[r²SCAN+rVV10] amorphous InGaZnO4 with 6.9 OH/nm², band of the O-H stretch of weakly hydrogen-bonded OH bonded to Ga and In (one mode per cell) at the reacting site after the step O-SiH2(NEt2)* + H2O → O-SiH2(OH)* + HNEt2 (earlier: SiH2(NEt2)2 binds at O-H and loses NEt2 as HNEt2), 1.2 nm² cell (remark: such values missed their lab check in r2SCAN+rVV10; one small patch, and a learned potential made the glass; the product may have lower forms): vibrational frequency in the harmonic approximation = 3697 1/cm, harmonic frequency with H replaced by D = 2692 1/cm
[rev-vdW-DF2] reaction Zr(CH3NCH2)(N(CH3)2)3* → Zr(N(CH3)2)3* + CH3NCH2* on Al-terminated D023-ZrAl3(110): Zr-N bond length in the transition state (breaking bond) = 3.15 angstrom, magnitude of the TS imaginary frequency with the slab atoms held fixed = 78 1/cm, net charge on the adsorbate at the saddle point (Bader partitioning) = -1.65 e, zero-point energy correction to the forward activation energy = -0.03 eV
[r²SCAN+rVV10 on rev-vdW-DF2 geometries] bare RuO2(110), ordered monolayer of the phosphonic acid C12H27O3P (R-PO(OH)2 → RPO3H* + H*, R = dodecyl, H* on a surface anion), 3.4 molecules per nm², 2 per cell (remark: not checked against measurements; r2SCAN+rVV10's magnetism here may be an artefact; a proton has passed between the heads, so the equation gives their average form; without spin, though the layer may be magnetic): monolayer formation energy per molecule from the uncoated substrate and the vapor (negative values favorable) = -4.19 eV
[transition-state theory on r²SCAN+rVV10] α-cristobalite SiO2(101) with 4.9 single silanols per nm², reaction O-Ti(C5H5)(NMe2)2* + NH3 → O-Ti(C5H5)(NH2)(NMe2)* + HNMe2 (co-reactant's ligand exchange; following O-H* + TiCp(NMe2)3 → O-Ti(C5H5)(NMe2)2* + HNMe2; the grafted Ti is bonded to one O of the surface), 1.63 nm² cell (remark: this method missed its lab check on barriers; a higher saddle may lie on the way): log10 of the reaction rate per free site (s⁻¹) from the gas phase at 1 Torr and 100 °C = -1.3, log10 of the reaction rate per free site (s⁻¹) from the gas phase at 1 Torr and 200 °C = -0.8, log10 of the reaction rate per free site (s⁻¹) from the gas phase at 1 Torr and 300 °C = -0.4, log10 of the reaction rate per free site (s⁻¹) from the gas phase at 1 Torr and 400 °C = -0.1, decadic logarithm of the unimolecular rate constant (s⁻¹) for reaction of the adsorbed complex at 100 °C = -0.2, decadic logarithm of the unimolecular rate constant (s⁻¹) for reaction of the adsorbed complex at 200 °C = 2.2
[r²SCAN+rVV10] Ru(0001) with 1.0 I per nm² on its terrace, etch step *Ru + *I → RuI(g) (the Ru is an adatom, and takes I from the terrace), 1.01 nm² cell (remark: not checked against measurements; the open-shell product is less sure; the products lie above the transition state; the saddle covers only part of the step): overall barrier height with desorption, max(Ej − Ei) for state j after state i = 6.03 eV
[harmonic transition-state theory on optB88-vdW//rev-vdW-DF2] the reaction NiCp(NO)* → Ni(NO)* + (Cp)* on Ni/Si-terminated NiSi(111) precovered with 7.8 Ni per nm², 1.16 nm² cell (remark: the same calculation in rev-vdW-DF2 missed its lab check on clean surfaces' barriers; may be too fast, as any rise to the separated fragments isn't counted): log10 of the rate constant of the forward reaction in s⁻¹ at 200 °C = 7.8, log10 of the rate constant of the forward reaction in s⁻¹ at 300 °C = 8.7, log10 of the rate constant of the forward reaction in s⁻¹ at 400 °C = 9.3, log₁₀ of the surface reaction probability per collision from the gas phase at 300 °C = 0.0
[r²SCAN+rVV10 on rescaled rev-vdW-DF2 geometries] interstitial Cl in the subsurface of Si-terminated Mo3Si(110), 1.5 Cl atoms/nm², most stable site 2.15 to 4.3 Å deep (remark: the same calculation in rev-vdW-DF2 missed its lab check on pure metals): energy of absorption per Cl atom from HCl gas, releasing ½ H2 gas (negative for exothermic uptake) = 7.71 eV, ΔE vs. Cl(ads) = 8.73 eV
[LC-ωPBE-D3(BJ)/SMD//B3LYP-D4] the aqueous cleavage of the Ti-O bond of Ti(OH)3-OTi(OH)3 (a cluster model of TiO2) by water, 2 further explicit waters, in pure water, hydrolysis (remark: this method missed its lab check; the change with temperature is unreliable; the metal has fewer neighbors than in many solids, so may react far more easily than its film; the metal may hold too few waters; ωB97M-V's barriers on metals are below measured ones; forms with a further bridge, which can be much lower, were left out): log₁₀(k_TST/s⁻¹) per bond (pure H₂O, 80 °C) = 4.0, log₁₀(k_TST/s⁻¹) per bond (pure H₂O, 160 °C) = 3.9
[HSE06] polar orthorhombic Hf0.5Zr0.5O2 (No. 29) with 1.56% of the anions replaced by C and 1.56% of the O sites vacant to balance charge, stress-free, one quasi-random Hf16Zr16CO62 cell, single domain, axis 1 the long one and 3 along the polarization as counted from fluorite (remark: not checked against measurements): piezoelectric coefficient d33 = -0.8 pm/V, piezoelectric coefficient d31 = -3.7 pm/V, piezoelectric coefficient d32 = -1.7 pm/V, piezoelectric coefficient d15 = -2.9 pm/V, piezoelectric coefficient d24 = 8.1 pm/V, substrate-clamped piezoelectric response d33,f along c = -2.29 pm/V
[r²SCAN molecular dynamics] initially bare Ge(100), with buckled dimers (p(2×2)), then modified (added Br: 6.3 per nm²), recoil ejection of Br from the surface, kick along the outward normal to the Br atom, which has 1 Br-Ge bond to the surface and is outermost, 1.28 nm² cell at 0 K, one trajectory after a recoil of 3.941 eV: local moment μ_Br (within atomic spheres, t = 17.28 fs) = 0.00 μ_B, local moment μ_Br (within atomic spheres, t = 38.39 fs) = 0.00 μ_B, local moment μ_Br (within atomic spheres, t = 64.73 fs) = 0.00 μ_B, local moment μ_Br (within atomic spheres, t = 98.61 fs) = 0.40 μ_B, local moment μ_Br (within atomic spheres, t = 134.61 fs) = 0.50 μ_B
[ωB97M-V//ωB97X-D3(BJ)] gas-phase ligand exchange Ir(acac)(cod) + SiH(CH3)3 → IrH(cod) + Si(CH3)3(OC(CH3)(CHC(CH3)(O))), acac: acetylacetonate, cod: 1,5-cyclooctadiene: Eckart tunnelling correction κ for the highest-energy TS at 100 °C = 1, Eckart tunnelling correction κ for the highest-energy TS at 200 °C = 1, Eckart tunnelling correction κ for the highest-energy TS at 300 °C = 1, Eckart tunnelling correction κ for the highest-energy TS at 400 °C = 1
[r²SCAN+rVV10] otherwise uncovered (110) surface of InP, reaction Ga(CH3)2* → GaCH3* + CH3* (decomposition of an adsorbed fragment; the group's CH3 moves to a surface In atom that is bonded to its site, and its Ga atom bonds to a surface P atom that is two bonds from its site) at two bonded surface atoms (In-CH3 and P-Ga(CH3)2), 1.47 nm² cell: Bader charge on the reacting P atom in the transition state = -1.02 e, Bader charge on the reacting In atom in the transition state = 0.99 e, Bader charge on the reacting Ga atom in the transition state = 1.11 e, Bader charge on the reacting C atom in the transition state = -0.49 e
[r²SCAN+rVV10] capacitor stack at 0 V (film: wurtzite Al0.67Sc0.33N (0001), both electrodes: Ru (0001)), 8 cation planes thick, ordered alloy with zigzag chains of the rarer cation, hcp Ru strained to fit the film, abrupt single-domain model, with 1/3 N added for each outermost cation at its top interface, polarized away from the top interface, planes counted from the interface that the polarization points away from (remark: not checked against measurements): avg. cation Bader charge, cation plane no. 1 = 2.22 e, avg. cation Bader charge, cation plane no. 2 = 2.23 e, avg. cation Bader charge, cation plane no. 3 = 2.23 e, avg. cation Bader charge, cation plane no. 4 = 2.23 e, avg. cation Bader charge, cation plane no. 5 = 2.23 e, avg. cation Bader charge, cation plane no. 6 = 2.23 e
[HISS] alpha-Al2O3 [R-3c], Mg on Al's site next to interstitial H, net spin 0 μB at charge 0 and 1 μB at charge -1, in a metastable form at charge 0 (remark: one charge is never the lowest (negative U); this method missed its lab check): transition level ε(0/1-) measured from the VBM = 7.08 eV, transition level ε(0/1-) measured down from the CBM = 2.36 eV
[HSE06] oxygen vacancy with added NH near the interface of amorphous Al2O3 on β-Ga2O3(-201), 1.1 Å into the amorphous Al2O3 from interface 1 (remark: one site in one model; the passivant doesn't stay bonded at the defect): spin-only total magnetic moment of the supercell, charge state +1 = 1 μ_B, peak single-atom spin from Hirshfeld population analysis, on N, in the +1 charge state = 0.76 μ_B
[HSE06 on r²SCAN+rVV10 geometries] ZrO2:(La,H) in the polar Pca2₁ phase, 3.12% cation-site La and 1.56% anion-site H, stress-free, one quasi-random Zr31LaO63H cell, lowest unconstrained path found for polarization reversal in 32 formula units (remark: not checked against measurements; its saddle is one of uniform reversal): ferroelectric switching energy barrier = 40.5 meV per formula unit
[r²SCAN] iridium monosilicide [Pnma], substitutional nickel on the iridium site (Ni_Ir) (remark: not checked against measurements): solution energy of Ni relative to bulk Ni and bulk Ir = 0.18 eV
[r²SCAN] baddeleyite-type hafnia, niobium-silicon pair (Nb_Hf–Si_Hf), net spin 1 μB at charge 0 and 2 μB at charge -1, in a metastable form at charge -1 (remark: such values missed their lab check): energy released on relaxing charge state 0 from the equilibrium geometry of charge state -1 to its own = 0.80 eV, Huang–Rhys factor in charge state 0, starting from the geometry of charge state -1 = 15, effective vibrational energy ħΩ of the charge 0 state along the 0/-1 configuration coordinate = 44 meV, effective vibrational energy ħΩ of the charge -1 state along the 0/-1 configuration coordinate = 41 meV
[PBEsol on r²SCAN geometries] ZrB2 [P6/mmm], Na migration by the vacancy mechanism, on Zr's site, paired with a vacancy of Zr (remark: not checked against measurements; a lower, disordered structure isn't counted; activation energies built on it missed their lab check): activation energy for migration within the (001) plane = 5.02 eV, Em (3D), upper bound = 8.48 eV, E_saddle,max (solute hops) − E_min (solute–vacancy pair) = 1.97 eV
[r²SCAN with HSE06 band edges] cubic boron arsenide, substitutional phosphorus on the boron site (P_B) (remark: unreliable, as a larger cell changes the relaxation energy greatly): relaxation energy E_rel (electron capture, initial charge +2) = 0.17 eV
[PBE0-D3(BJ) on r²SCAN+rVV10 geometries] Al2SiO5 in the amorphous state, reaction Al-O + NH3 → Al-NH2 + H-O of one molecule with one Al-O bond, at one 1.7 Å bond picked for a low transition state, with the attacked Al bonded to 4 O, and the leaving O to 2 Al at an angle of 126° to the bond (remark: a learned potential made the glass; the attacked bond doesn't fully break): calculated Eg (Γ point, TS) = 6.52 eV, calculated zone-centre energy gap of the cell at the product geometry = 6.64 eV
[r²SCAN] amorphous In-Ga-Zn oxide (In:Ga:Zn = 2:1:3), In atom (bonded to 5 O; to 6 O without the defect; 2.58 Å from the defect) at an O vacancy holding two H (charge 0; as two H on metals; the missing O was bonded to 4 In; nearest metals In at 2.2 Å, In at 2.3 Å, In at 2.4 Å, In at 2.8 Å and Zn at 3.0 Å) (remark: not checked against measurements; a learned potential made the glass; with the core hole its sign may differ): initial-state contribution to the In 1s binding energy shift from the average over In atoms in the defect-free film = 0.38 eV, initial-state ΔBE(In 1s) vs. the same atom without the defect = 0.39 eV
[r²SCAN] amorphous In-Ga oxide (In:Ga = 2:1), O atom (bonded to 3 In and 1 Ga; 3.19 Å from the defect) at an O vacancy (charge 0; the missing O was bonded to 2 In and 1 Ga; nearest metals In at 1.7 Å, Ga at 1.9 Å, In at 2.4 Å, In at 3.4 Å and In at 3.4 Å) (remark: such values missed their lab check; a learned potential made the glass; it may ionize in a larger cell): NQCC C_Q for ¹⁷O = 4.38 MHz, electric-field-gradient (EFG) asymmetry η = 0.62
[RPBE//rev-vdW-DF2] MoBr4* + SiH3* -> MoBr3* + SiH3Br* on Si-terminated Mo5Si3 (110) (remark: this method puts whole depositions too far uphill): ΔE_rxn (species adsorbed separately) = -1.08 eV